Relaxed structures from a DFT study of the reaction Ge-Se + NH3 → Ge-NH2 + H-Se of one molecule with one Ge-Se bond in amorphous GeSe2

They can include metastable forms, forms that only their symmetry keeps from distorting, and reference structures, such as a clean host or a free molecule. Many lattices were held, and may come from another functional. Learned potentials proposed many of the starting structures, and made any amorphous part.

A cell of the film with the gas or its products, at a minimum along the reaction's path (34 Ge, 3 H, 1 N and 68 Se atoms), relaxed in r2SCAN+rVV10:
106
Lattice="14.4029 -0.4137 -0.1666 -0.4284 14.7986 0.2895 -0.1702 0.2859 14.8278" pbc="T T T"
Ge 5.596 6.914 0.253
Se 5.421 4.529 0.505
Se 8.943 5.452 0.472
Se 9.133 12.748 0.71
Se 0.855 12.876 0.785
Se 9.71 1.931 0.914
Se 5.749 11.442 0.987
Ge 6.965 13.445 1.256
Se 12.739 5.017 1.46
Ge 3.446 8.225 1.949
Se 13.705 8.785 2.189
Se 0.752 1.373 2.521
Se 5.713 7.772 2.493
Se 1.861 6.637 2.687
Ge 5.109 4.358 2.858
Se 2.626 10.201 2.904
Se 7.53 -0.082 2.976
Ge 12.545 6.843 2.967
Ge 4.545 11.557 3.015
Se 4.582 2.015 3.084
Se 3.535 13.673 3.178
Se 11.318 14.446 3.28
Se 10.367 7.391 3.758
Se 7.17 4.725 3.994
Ge 2.354 2.051 4.061
Ge 3.302 5.482 4.107
Ge 13.925 -0.228 4.205
Se -0.05 12.649 4.282
Se 6.091 11.014 4.744
Ge 10.546 -0.011 4.95
Se 13.506 6.315 5.037
Se 11.344 3.599 5.115
Ge 6.793 13.244 5.12
Ge 2.049 13.327 5.053
Se 9.44 2.137 5.176
Se 1.81 4.042 5.202
Ge 6.365 1.748 5.292
Se 12.475 9.942 5.7
Se 4.366 6.796 5.767
Se 2.375 0.61 5.933
Ge 11.528 7.714 5.856
H 9.538 9.654 5.899
Se 8.966 12.821 5.963
Ge 6.045 5.108 6.077
H 8.792 8.204 6.282
N 9.617 8.791 6.443
Se 5.379 14.371 6.637
Se 12.305 0.375 6.665
Se 1.847 9.999 6.736
Se 3.025 12.021 6.821
Se 5.22 3.095 6.982
Se 7.867 6.003 7.31
Ge 11.732 4.249 7.404
H 9.618 9.043 7.435
Ge -0.302 10.635 7.58
Se 13.95 3.53 7.881
Se 11.34 6.531 7.952
Se 1.743 6.816 8.148
Se 5.221 8.921 8.157
Se 0.038 12.939 8.19
Ge 12.272 13.239 8.529
Ge 10.899 1.001 8.63
Se 10.699 11.516 8.579
Se 8.764 0.021 8.849
Se 10.269 3.245 8.988
Ge 6.763 7.276 8.983
Se 6.89 11.415 8.981
Ge 3.66 7.594 9.369
Se 13.348 9.166 9.398
Ge 8.841 12.573 9.689
Se 2.409 0.341 9.934
Ge 0.596 7.93 9.934
Se 12.512 -0.043 10.059
Se 8.656 8.178 10.121
Se 2.432 4.126 10.155
Se 5.197 5.952 10.173
Ge 0.085 4.44 10.325
Se 6.044 0.098 10.791
Ge 7.492 10.125 10.907
Se 2.516 8.829 11.02
Se 13.71 6.029 11.117
Ge 1.88 2.164 11.38
Se 14.058 2.371 11.819
Se 8.914 11.744 11.919
Ge 3.432 14.622 12.028
Se 9.585 0.55 12.227
Se -0.483 13.328 12.219
Se 7.238 3.466 12.444
Se 5.758 9.451 12.373
Ge 7.274 1.075 12.564
Se 3.369 12.337 12.71
Se 11.038 4.381 12.846
Se 3.17 1.507 13.266
Se 7.115 7.74 13.487
Ge 1.141 12.169 13.506
Se 11.365 8.106 13.605
Se 0.542 9.838 13.58
Ge 9.037 3.749 13.977
Ge 13.051 13.089 14.269
Se 3.398 8.254 14.414
Ge 10.237 0.322 14.489
Se 12.616 0.422 14.538
Se 6.17 0.717 14.624
Ge 11.079 5.991 14.598
Se 11.515 11.345 14.665
Ge 12.957 9.46 14.759

A cell of the film with the gas or its products, at a minimum along the reaction's path (34 Ge, 3 H, 1 N and 68 Se atoms), relaxed in r2SCAN+rVV10:
106
Lattice="14.4029 -0.4137 -0.1666 -0.4284 14.7986 0.2895 -0.1702 0.2859 14.8278" pbc="T T T"
Se 12.781 0.128 -0.13
Se 8.922 5.451 0.26
Ge 5.537 6.953 0.325
Se 5.379 4.568 0.575
Se 9.709 1.97 0.917
Se 9.148 12.732 0.853
Se 0.749 12.704 0.972
Se 5.745 11.433 1.137
Se 12.647 5.119 1.319
Ge 6.971 13.434 1.373
Se 13.698 8.846 2.015
Ge 3.419 8.26 2.09
Se 10.008 7.819 2.256
Se 0.717 1.452 2.641
Ge 12.229 7.078 2.578
Se 5.697 7.786 2.577
H 10.402 9.157 2.743
Ge 5.084 4.4 2.933
Se 1.82 6.708 2.881
Se 11.705 -0.186 3.122
Se 7.486 -0.047 3.063
Se 2.626 10.223 3.092
Se 4.536 2.062 3.167
Ge 4.53 11.6 3.158
Se 3.498 13.708 3.285
Se 7.17 4.726 4.048
Ge 2.326 2.11 4.176
Ge 3.307 5.524 4.231
Ge 13.895 -0.146 4.326
Se -0.104 12.715 4.394
Se 12.945 6.383 4.752
Se 6.068 11.06 4.883
Ge 10.513 0.036 5.102
H 9.458 7.323 5.24
Ge 6.785 13.29 5.225
Ge 2.005 13.37 5.154
Se 11.114 3.731 5.308
Ge 6.335 1.785 5.363
Se 9.336 2.128 5.439
Se 1.834 4.092 5.362
N 10.006 8.143 5.499
Se 4.416 6.833 5.86
Se 2.358 0.654 6.037
Se 8.964 12.832 6.024
Se 12.425 9.995 6.062
Ge 6.111 5.153 6.16
Ge 11.654 7.761 6.192
H 9.459 8.688 6.168
Se 5.378 14.42 6.745
Se 12.267 0.383 6.822
Se 1.866 10.048 6.958
Se 2.993 12.104 6.95
Se 5.282 3.154 7.092
Se 7.925 6.115 7.356
Ge 11.737 4.271 7.594
Ge -0.266 10.665 7.848
Se 13.931 3.422 7.963
Se 1.69 6.871 8.236
Se 5.188 8.958 8.24
Se 11.757 6.569 8.266
Se -0.012 12.99 8.338
Se 10.611 11.5 8.678
Ge 12.194 13.214 8.67
Ge 10.862 1.016 8.777
Se 8.714 0.059 8.922
Ge 6.773 7.329 9.029
Se 6.815 11.45 9.035
Se 10.277 3.269 9.178
Ge 3.664 7.577 9.43
Se 13.412 9.226 9.689
Ge 8.764 12.603 9.766
Se 2.499 0.27 9.999
Se 2.494 4.056 10.134
Se 5.222 5.922 10.149
Ge 0.621 7.917 10.11
Se 12.422 -0.093 10.215
Se 8.617 8.245 10.216
Ge 0.158 4.377 10.376
Ge 7.399 10.166 10.971
Se 2.581 8.739 11.171
Se 5.666 14.763 11.151
Se 13.814 5.931 11.267
Ge 1.972 2.121 11.411
Se 14.163 2.31 11.88
Se 8.757 11.813 12.011
Ge 3.496 14.574 12.118
Se 9.618 0.483 12.321
Se 7.218 3.362 12.418
Se 5.655 9.481 12.423
Se -0.327 13.576 12.374
Ge 7.298 0.986 12.617
Se 11.039 4.303 12.717
Se 3.41 12.333 12.905
Se 3.278 1.521 13.303
Se 11.496 8.054 13.283
Se 7.008 7.74 13.49
Se 0.527 9.909 13.485
Ge 1.163 12.216 13.625
Ge 9.051 3.687 13.89
Ge 11.049 6.008 14.37
Se 11.442 11.356 14.404
Ge 13.04 13.099 14.358
Ge 10.24 0.3 14.597
Se 3.321 8.303 14.554
Ge 12.905 9.501 14.579
Se 6.199 0.684 14.69

A cell of the film after the reaction (34 Ge, 3 H, 1 N and 68 Se atoms), relaxed in r2SCAN+rVV10:
106
Lattice="14.4029 -0.4137 -0.1666 -0.4284 14.7986 0.2895 -0.1702 0.2859 14.8278" pbc="T T T"
Se 12.778 0.169 -0.119
Se 8.934 5.483 0.422
Ge 5.557 6.944 0.378
Se 5.401 4.56 0.635
Se 9.156 12.771 0.866
Se 9.696 1.997 0.955
Se 0.779 12.763 0.957
H 10.343 8.333 1.056
Se 5.757 11.449 1.138
Se 12.68 5.189 1.388
Ge 6.974 13.456 1.383
Se 13.818 8.841 2.002
Ge 3.422 8.251 2.111
Se 10.079 8.086 2.503
Se 5.696 7.792 2.623
Se 0.705 1.467 2.666
Ge 12.26 7.167 2.653
Se 1.823 6.707 2.919
Ge 5.086 4.398 2.99
Se 11.691 -0.168 3.137
Se 7.482 -0.042 3.087
Se 2.632 10.236 3.076
Se 4.533 2.059 3.21
Ge 4.541 11.602 3.159
Se 3.5 13.707 3.289
Se 7.163 4.73 4.118
Ge 2.315 2.111 4.206
Ge 13.881 -0.149 4.341
Ge 3.302 5.522 4.277
Se -0.124 12.718 4.374
Se 12.997 6.436 4.791
Se 6.072 11.055 4.891
Ge 10.498 0.063 5.115
Ge 1.986 13.365 5.141
Ge 6.778 13.286 5.242
Se 11.12 3.746 5.318
Ge 6.313 1.764 5.403
Se 9.327 2.16 5.441
Se 1.822 4.089 5.399
N 9.954 7.922 5.417
H 9.543 8.838 5.604
H 9.291 7.21 5.73
Se 4.408 6.821 5.918
Se 2.343 0.636 6.05
Se 12.323 10.016 6.026
Se 8.956 12.86 6.062
Ge 6.082 5.124 6.223
Ge 11.606 7.762 6.193
Se 12.25 0.407 6.837
Se 5.347 14.39 6.758
Se 1.765 10.044 6.879
Se 2.949 12.063 6.923
Se 5.24 3.12 7.13
Se 7.893 6.03 7.475
Ge 11.71 4.291 7.608
Ge -0.345 10.687 7.802
Se 13.916 3.484 7.992
Se 11.67 6.593 8.271
Se 1.69 6.881 8.266
Se 5.195 8.975 8.254
Se -0.049 13.002 8.314
Se 10.591 11.53 8.728
Ge 12.171 13.243 8.692
Ge 10.849 1.042 8.794
Se 8.701 0.085 8.946
Ge 6.76 7.349 9.087
Se 6.794 11.473 9.091
Se 10.258 3.292 9.199
Ge 3.65 7.624 9.456
Se 13.361 9.247 9.654
Ge 8.74 12.632 9.812
Se 2.466 0.328 10.012
Ge 0.6 7.97 10.102
Se 12.421 -0.051 10.23
Se 2.463 4.112 10.177
Se 5.191 5.978 10.227
Se 8.614 8.271 10.251
Ge 0.126 4.437 10.412
Se 6.073 0.061 10.872
Ge 7.395 10.186 11.023
Se 2.549 8.838 11.15
Se 13.793 6.005 11.285
Ge 1.934 2.169 11.439
Se 14.124 2.367 11.909
Se 8.744 11.847 12.058
Ge 3.475 14.634 12.124
Se 9.598 0.535 12.337
Se -0.348 13.601 12.371
Se 7.194 3.425 12.477
Se 5.668 9.479 12.483
Ge 7.282 1.047 12.648
Se 11.001 4.365 12.785
Se 3.411 12.384 12.885
Se 3.237 1.555 13.328
Se 11.429 8.113 13.403
Se 0.536 9.948 13.469
Se 7.046 7.76 13.571
Ge 1.166 12.258 13.611
Ge 9.013 3.761 13.967
Ge 13.049 13.143 14.37
Ge 11.046 6.029 14.471
Se 11.469 11.388 14.463
Ge 10.232 0.345 14.61
Se 3.338 8.273 14.577
Ge 12.947 9.54 14.609
Se 6.182 0.705 14.713

A cell of the film with the gas or its products, at a minimum along the reaction's path (34 Ge, 3 H, 1 N and 68 Se atoms), relaxed in r2SCAN+rVV10:
106
Lattice="14.4029 -0.4137 -0.1666 -0.4284 14.7986 0.2895 -0.1702 0.2859 14.8278" pbc="T T T"
Se 12.782 0.063 -0.033
Ge 5.478 6.881 0.312
Se 8.934 5.445 0.539
Se 5.305 4.498 0.57
Se 0.688 12.424 0.825
Se 9.136 12.681 0.879
Se 9.688 1.89 1.084
Se 5.822 11.31 1.251
Ge 6.964 13.368 1.424
Se 12.774 5.099 1.472
Ge 3.389 8.188 2.063
Se 13.534 8.993 2.107
Se 5.666 7.741 2.544
Se 0.681 1.448 2.648
Se 1.851 6.503 2.684
Ge 5.06 4.324 2.932
Ge 12.557 6.975 2.904
Se 7.455 -0.124 3.122
Se 2.576 10.118 3.098
Se 4.552 1.986 3.237
Ge 4.485 11.51 3.199
Se 3.448 13.618 3.266
Se 11.199 14.504 3.427
Se 7.16 4.728 3.977
Se 10.418 7.248 3.966
Ge 2.302 2.048 4.193
Ge 3.278 5.451 4.209
Ge 13.829 -0.172 4.33
Se -0.208 12.693 4.317
Se 13.832 6.531 4.879
Se 5.95 11.013 5.003
Ge 10.389 0.003 5.082
Ge 1.9 13.308 5.093
Se 11.371 3.458 5.224
Se 9.324 2.187 5.262
Ge 6.694 13.238 5.289
Ge 6.369 1.772 5.408
Se 1.879 4.021 5.421
Se 4.352 6.844 5.783
Ge 11.883 7.473 5.841
Se 2.299 0.563 6.03
Se 11.998 9.845 6.037
Ge 6.131 5.236 6.075
Se 8.869 12.827 6.119
Se 1.558 9.987 6.728
Se 12.119 0.349 6.832
Se 5.288 14.436 6.763
Se 2.774 11.973 6.901
Se 5.402 3.236 7.107
Se 7.91 6.412 7.122
Ge 11.726 4.151 7.494
Ge 13.847 10.185 7.502
Se 11.458 6.486 7.945
Se 13.912 3.348 7.952
Se 1.648 6.756 8.137
Se 5.026 9.011 8.24
Se -0.252 12.918 8.214
Ge 11.999 13.197 8.681
Ge 10.759 1.017 8.795
Se 10.439 11.475 8.825
Ge 6.721 7.423 8.899
Se 8.598 0.106 8.977
Se 10.2 3.289 9.088
Se 6.615 11.517 9.107
Ge 3.605 7.465 9.346
Se 13.336 9.109 9.572
Ge 8.583 12.641 9.838
Se 5.255 5.863 9.946
Ge 0.52 7.761 9.994
Se 2.543 0.262 10.1
Se 12.343 -0.074 10.212
Se 2.417 4.05 10.184
Se 8.515 8.327 10.166
Ge 0.064 4.303 10.376
H 1.622 12.478 10.603
H 0.607 11.166 10.696
Se 6.055 0.155 10.938
Ge 7.249 10.186 10.999
H 2.23 10.971 10.982
Se 13.55 5.869 11.085
N 1.439 11.607 11.109
Se 2.479 8.355 11.224
Ge 1.93 2.123 11.489
Se 14.094 2.265 11.909
Se 8.534 11.866 12.088
Ge 3.516 14.632 12.284
Se 9.617 0.499 12.411
Se 5.55 9.392 12.447
Se -0.421 13.704 12.389
Se 7.238 3.413 12.605
Ge 7.311 1.034 12.728
Se 11.041 4.265 12.98
Ge 1.104 12.081 13.244
Se 3.492 12.509 13.312
Se 3.224 1.615 13.398
Se 0.365 9.77 13.406
Se 6.949 7.687 13.49
Se 11.295 8.035 13.528
Ge 9.032 3.695 14.132
Se 11.374 11.33 14.266
Ge 13.013 13.034 14.378
Se 3.271 8.255 14.53
Ge 11.052 5.976 14.626
Ge 12.835 9.505 14.632
Ge 10.244 0.269 14.687
Se 6.174 0.629 14.763

A cell of the film with the gas or its products, at a minimum along the reaction's path (34 Ge, 3 H, 1 N and 68 Se atoms), relaxed in r2SCAN+rVV10:
106
Lattice="14.4029 -0.4137 -0.1666 -0.4284 14.7986 0.2895 -0.1702 0.2859 14.8278" pbc="T T T"
Ge 10.951 5.961 0.121
Ge 5.451 6.903 0.305
Se 5.228 4.52 0.532
Ge 12.869 9.23 0.581
Se 9.048 12.769 0.592
Se 8.702 5.431 0.768
Se 9.717 1.977 0.871
Se 5.581 11.507 0.92
Ge 6.875 13.479 1.137
Se 12.061 11.371 1.215
Se 12.583 5.048 1.568
Ge 3.337 8.214 2.032
Se 0.723 1.348 2.542
Se 5.618 7.77 2.533
Se 13.666 8.655 2.719
Se 1.803 6.575 2.776
Se 7.451 -0.082 2.881
Ge 5.045 4.317 2.891
Se 2.518 10.217 2.92
Se 11.677 -0.227 2.996
Ge 4.435 11.586 2.99
Se 4.547 1.973 3.135
Ge 12.474 6.7 3.244
Se 3.37 13.665 3.159
Se 7.14 4.716 3.95
Ge 2.312 1.989 4.11
Ge 13.865 -0.263 4.218
Ge 3.27 5.429 4.177
Se 10.351 7.181 4.236
Se -0.159 12.59 4.262
Se 6.024 11.014 4.661
Ge 10.473 -0.014 4.975
Ge 6.744 13.235 5.03
Ge 1.923 13.264 5.052
Se 13.646 6.066 5.227
Ge 6.365 1.735 5.282
Se 9.352 2.12 5.261
Se 11.319 3.502 5.296
Se 1.832 3.964 5.314
Se 4.34 6.767 5.801
Se 8.915 12.781 5.867
Se 2.305 0.532 5.971
Ge 6.105 5.15 6.061
Ge 11.848 7.378 6.099
Se 12.173 9.733 6.051
Se 5.342 14.346 6.574
Se 12.21 0.297 6.743
Se 1.684 9.933 6.724
Se 2.905 11.927 6.8
Se 5.356 3.126 7.026
Se 7.926 6.233 7.14
Ge 13.996 10.148 7.533
Ge 11.67 4.141 7.593
Se 13.894 3.423 7.996
Se 11.329 6.435 8.188
Se 1.705 6.723 8.182
Se 5.127 8.911 8.196
Se -0.131 12.879 8.202
Se 10.505 11.408 8.607
Ge 12.093 13.124 8.584
Ge 10.834 0.923 8.72
Se 8.681 -0.028 8.8
Ge 6.772 7.301 8.904
Se 6.705 11.425 9.052
Se 10.207 3.156 9.163
Ge 3.67 7.445 9.359
Se 13.393 9.073 9.573
Ge 8.695 12.545 9.721
Se 5.271 5.809 10.001
Ge 0.621 7.788 10.029
Se 8.589 8.213 10.144
Se 2.103 0.135 10.309
Se 2.398 4.011 10.275
Ge 0.062 4.353 10.417
Se 11.954 14.606 10.438
Se 5.827 1.046 10.541
H 1.006 10.902 10.809
Ge 7.367 10.102 10.94
Se 2.583 8.54 11.145
Se 13.722 5.941 11.225
H 4.686 12.55 11.208
N 1.256 11.623 11.485
Ge 1.77 2.117 11.583
H 2.242 11.544 11.737
Se 13.939 2.344 11.925
Se 8.691 11.785 11.986
Ge 3.565 14.894 12.019
Se 9.432 0.611 12.125
Se 12.338 11.755 12.214
Se 5.63 9.36 12.373
Ge 7.192 1.355 12.459
Se 7.248 3.727 12.5
Se 4.35 12.734 12.641
Ge 0.168 11.609 12.934
Se 10.895 4.873 13.004
Se 3.221 1.611 13.398
Se 6.98 7.693 13.536
Ge 8.985 3.921 14.077
Se 0.061 9.478 14.053
Se 12.485 0.379 14.345
Ge 12.713 12.945 14.258
Ge 10.108 0.365 14.382
Se 6.158 0.838 14.541
Se 3.256 8.262 14.498
Se 0.683 13.336 14.462
Se 10.614 8.582 14.768

A cell of the film after the reaction (34 Ge, 3 H, 1 N and 68 Se atoms), relaxed in r2SCAN+rVV10:
106
Lattice="14.4029 -0.4137 -0.1666 -0.4284 14.7986 0.2895 -0.1702 0.2859 14.8278" pbc="T T T"
Ge 10.959 5.914 0.04
Ge 5.464 6.89 0.305
Ge 12.905 9.223 0.477
Se 5.256 4.505 0.553
Se 9.111 12.755 0.607
Se 8.701 5.448 0.712
Se 9.626 1.974 0.902
Se 5.744 11.372 1.012
Se 12.127 11.335 1.234
Ge 6.934 13.404 1.19
Se 12.562 4.981 1.505
Ge 3.374 8.182 2.064
Se 0.772 1.344 2.524
Se 5.659 7.747 2.537
Se 13.744 8.56 2.572
Se 1.845 6.533 2.794
Se 7.492 -0.128 2.913
Ge 5.092 4.306 2.916
Se 11.717 -0.248 2.987
Se 2.57 10.18 2.973
Ge 4.503 11.53 3.025
Se 4.599 1.957 3.143
Ge 12.489 6.659 3.157
Se 3.455 13.622 3.152
Se 7.186 4.713 3.976
Ge 2.357 1.97 4.1
Se 10.384 7.2 4.149
Ge 13.917 -0.278 4.201
Ge 3.31 5.399 4.205
Se -0.101 12.576 4.232
Se 6.033 10.984 4.76
Ge 10.509 -0.04 4.964
Ge 1.98 13.237 5.032
Se 13.663 6.047 5.144
Ge 6.783 13.204 5.076
Se 9.386 2.097 5.232
Se 11.348 3.487 5.247
Ge 6.409 1.725 5.29
Se 1.881 3.927 5.338
Se 4.365 6.753 5.822
Se 8.965 12.754 5.88
Se 2.358 0.503 5.95
Ge 11.881 7.377 6.018
Se 12.221 9.729 5.996
Ge 6.142 5.149 6.085
Se 5.388 14.345 6.603
Se 12.244 0.281 6.731
Se 1.729 9.92 6.781
Se 2.917 11.936 6.832
Se 5.419 3.115 7.049
Se 7.921 6.286 7.176
Ge 11.701 4.14 7.538
Ge 14.005 10.122 7.532
Se 13.913 3.397 7.963
Se 11.373 6.441 8.114
Se 1.67 6.742 8.168
Se 5.072 8.962 8.222
Se -0.129 12.864 8.172
Ge 12.1 13.12 8.592
Ge 10.88 0.937 8.698
Se 10.521 11.401 8.661
Se 8.726 -0.001 8.773
Ge 6.732 7.357 8.918
Se 6.695 11.457 9.009
Se 10.236 3.169 9.115
Ge 3.621 7.477 9.37
Se 13.358 9.076 9.571
Ge 8.68 12.562 9.706
Se 5.237 5.853 10.005
Ge 0.558 7.765 10.025
Se 2.212 0.204 10.14
Se 2.399 4.042 10.235
Se 8.535 8.266 10.177
Ge 0.054 4.324 10.392
Se 11.998 14.633 10.424
Se 5.942 0.718 10.57
Ge 7.289 10.164 10.937
H 1.275 10.844 10.942
H 1.043 12.483 10.863
Se 13.629 5.893 11.168
Se 2.5 8.481 11.193
Ge 1.836 2.118 11.52
N 1.273 11.706 11.487
Se 13.999 2.298 11.904
Se 8.602 11.855 11.986
Ge 3.559 14.741 11.979
Se 9.485 0.638 12.162
Se 12.207 11.786 12.265
Se 5.574 9.41 12.397
Ge 7.21 1.258 12.487
Se 7.166 3.636 12.512
Se 3.924 12.499 12.603
Ge 0.096 11.68 12.876
Se 10.852 4.766 12.961
H 5.266 12.918 13.068
Se 3.284 1.58 13.305
Se 6.944 7.707 13.496
Se 0.14 9.56 13.944
Ge 8.924 3.887 14.065
Ge 12.672 12.986 14.278
Ge 10.109 0.382 14.43
Se 12.478 0.42 14.403
Se 0.633 13.442 14.356
Se 6.133 0.68 14.53
Se 3.262 8.247 14.53
Se 10.682 8.539 14.6

A cell of the film with the gas or its products, at a minimum along the reaction's path (34 Ge, 3 H, 1 N and 68 Se atoms), relaxed in r2SCAN+rVV10:
106
Lattice="14.4688 0.1733 -0.3084 0.1747 14.6776 0.3222 -0.3135 0.3205 15.156" pbc="T T T"
Ge 10.252 3.718 0.106
Ge 1.531 3.265 0.256
Se 0.766 5.537 0.291
Se 4.132 7.592 0.476
Ge 2.415 9.228 0.47
Se 6.36 12.449 0.491
Se 11.557 9.115 0.568
Ge 4.796 14.339 0.778
Ge 14.377 0.976 0.897
Se 12.249 4.739 0.91
Ge 6.814 2.925 1.043
Se 8.206 9.966 1.586
Se 10.319 13.153 1.637
Se 5.956 5.097 1.71
Se 0.29 13.081 1.66
Se 5.631 1.155 2.05
Se 12.306 1.56 1.987
Se 9.035 2.913 1.958
Se 1.595 2.069 2.316
Ge 10.172 8.733 2.479
Se 1.338 9.507 2.576
Se 9.391 6.541 2.71
Ge 5.63 11.986 2.683
Se 3.718 13.327 2.765
Ge 11.546 5.59 3.008
Se 5.23 9.645 3.009
Ge 9.129 11.705 3.098
Se 13.254 7.181 3.278
Ge 11.623 14.281 3.283
Ge 5.932 4.739 4.069
Ge 3.137 9.662 4.11
Se 7.322 12.606 4.303
Se 10.415 10.128 4.382
Se 7.03 2.673 4.538
Se 13.163 13.073 4.616
Se 9.946 0.331 4.671
Se 11.388 3.979 4.734
Se 3.802 4.155 5.031
Se 6.911 6.689 5.173
Se 2.521 11.592 5.343
Se 3.354 7.803 5.54
Se 14.186 9.732 5.542
Ge 13.143 7.584 5.644
Ge 5.09 2.359 5.896
Se 4.427 14.833 6.043
H 8.45 3.135 6.187
Ge 11.763 13.926 6.353
Se 10.974 7.486 6.488
H 9.838 2.336 6.593
Ge 10.265 5.067 6.592
N 9.261 3.149 6.824
Ge 1.46 8.316 6.893
Se 7.911 5.902 7.087
Se 10.671 11.939 7.138
Se 0.286 6.308 7.344
Se 12.892 0.629 7.409
Ge 3.04 11.368 7.654
Ge 3.085 0.229 7.805
H 8.917 3.049 7.783
Se 5.417 11.593 7.804
Se 1.98 2.342 7.888
Se 5.884 2.688 8.095
Se 1.605 13.207 8.182
Se 11.754 4.138 8.374
Ge 11.056 1.463 8.813
Se 3.76 5.81 8.829
Se 2.214 9.473 8.831
Ge 3.813 3.441 8.953
Se 12.623 9.606 8.974
Ge 9.621 12.427 9.203
Se 7.95 14.119 9.241
Ge 5.912 12.921 9.704
Se 8.766 10.319 9.867
Se 4.339 14.589 10.236
Se 9.836 7.023 10.281
Ge 11.296 5.178 10.566
Se 11.342 13.188 10.633
Ge 11.898 8.153 10.7
Ge 12.66 11.194 10.746
Se 8.333 3.188 10.791
Se 12.241 1.699 10.905
Ge 3.921 5.512 11.204
Se 13.278 6.305 11.217
Se 3.733 3.15 11.299
Se 0.369 11.853 11.494
Ge 10.571 3.143 11.755
Se 5.778 11.865 11.831
Ge 7.948 10.971 12.007
Se 2.318 6.97 12.132
Se 5.959 6.236 12.231
Se 11.778 9.768 12.438
Ge 7.437 4.418 12.667
Se 7.925 8.986 13.313
Se 9.313 12.32 13.481
Se 3.182 0.611 13.815
Ge 0.467 11.398 13.82
Se 10.583 2.215 13.917
Se 14.193 2.337 13.924
Se 6.533 2.634 13.908
Se 9.049 5.719 13.858
Se 0.158 9.062 14.325
Ge 2.56 6.265 14.421
Se 3.351 4.01 14.459
Se 2.673 11.644 14.623
Se 13.266 12.971 14.578
Ge 9.29 10.321 14.707

A cell of the film with the gas or its products, at a minimum along the reaction's path (34 Ge, 3 H, 1 N and 68 Se atoms), relaxed in r2SCAN+rVV10:
106
Lattice="14.4688 0.1733 -0.3084 0.1747 14.6776 0.3222 -0.3135 0.3205 15.156" pbc="T T T"
Ge 10.266 3.602 0.014
Ge 1.504 3.078 0.321
Se 6.347 12.518 0.535
Se 0.818 5.352 0.575
Se 11.496 8.862 0.584
Ge 2.404 9.093 0.637
Se 4.106 7.451 0.704
Ge 14.331 0.771 0.83
Se 12.284 4.611 0.813
Ge 4.812 14.404 0.917
Ge 6.899 2.823 1.036
Se 6.127 5.039 1.488
Se 8.133 9.773 1.552
Se 0.29 12.897 1.585
Se 10.235 12.955 1.574
Se 12.187 1.334 1.753
Se 9.129 2.756 1.898
Se 5.684 1.194 2.189
Se 1.509 1.818 2.346
Ge 10.09 8.543 2.49
Se 1.274 9.498 2.688
Ge 5.577 12.018 2.7
Se 9.475 6.32 2.941
Se 5.127 9.701 2.933
Se 3.702 13.403 2.858
Ge 11.671 5.413 2.96
Ge 9.048 11.539 3.055
Se 13.371 7.04 3.22
Ge 11.529 14.12 3.201
Ge 5.939 4.784 3.843
Ge 3.107 9.702 4.161
Se 10.365 9.994 4.34
Se 7.311 12.469 4.329
Se 6.528 6.997 4.482
Se 13.11 12.932 4.494
Se 7.325 2.979 4.641
Se 11.698 3.775 4.707
Se 3.883 4.065 4.827
Se 10.086 14.897 4.926
Se 2.547 11.642 5.402
Se 3.326 7.8 5.53
Ge 13.309 7.514 5.562
Se 14.178 9.715 5.574
Se 4.746 0.215 5.837
Ge 5.338 2.516 5.883
Ge 11.705 13.752 6.25
H 8.663 4.203 6.34
Se 11.122 7.394 6.451
Ge 10.923 5.058 6.558
Se 6.422 6.935 6.804
H 7.75 6.237 6.933
Ge 1.511 8.372 6.935
N 9.134 4.877 6.954
Se 10.666 11.757 7.099
Se 12.695 0.465 7.381
Se 0.401 6.3 7.356
Ge 3.18 11.439 7.678
Ge 3.451 0.317 7.837
Se 2.259 2.384 7.821
Se 5.563 11.618 7.756
H 8.974 4.589 7.922
Ge 10.702 1.795 8.015
Se 6.067 3.063 8.062
Se 12.197 3.973 8.319
Se 1.906 13.357 8.283
Se 2.262 9.577 8.853
Ge 3.959 3.578 8.995
Se 12.87 9.191 9.009
Se 3.705 5.939 9.059
Ge 9.866 12.235 9.275
Se 8.239 13.959 9.54
Ge 6.111 12.86 9.716
Se 8.898 10.152 9.848
Se 9.947 6.75 10.148
Se 4.743 14.707 10.25
Se 11.086 1.17 10.378
Ge 11.337 4.866 10.507
Se 11.747 12.83 10.601
Ge 12.004 7.806 10.723
Se 7.934 3.529 10.778
Ge 12.877 10.777 10.763
Se 3.783 3.127 11.317
Ge 3.772 5.497 11.406
Se 13.265 5.91 11.393
Ge 10.136 2.953 11.513
Se 0.608 11.359 11.534
Se 5.83 11.667 11.754
Ge 8.007 10.798 11.955
Se 2.131 6.864 12.386
Se 11.852 9.424 12.44
Se 5.684 6.278 12.624
Ge 7.266 4.528 12.835
Se 7.921 8.818 13.264
Se 9.366 12.121 13.453
Se 10.518 2.147 13.696
Se 3.21 0.693 13.944
Se 14.168 2.216 13.903
Se 6.561 2.56 13.91
Se 9.012 5.709 13.949
Ge 0.516 11.156 13.877
Se 3.322 3.807 14.531
Se 0.151 8.865 14.518
Se 13.281 12.781 14.488
Ge 2.57 6.096 14.638
Ge 9.272 10.126 14.69
Se 2.696 11.461 14.721
